Calculated properties

r2SCAN+rVV10 gives CdTe2 (Pnnm, no. 58) a total magnetic moment per atom of 0.0 μB per atom.
DFT-r2SCAN predicts that Bi4Sc3ThLa2Sb2 (C2/m, no. 12) has a total magnetic moment per atom of 0.0 μB per atom.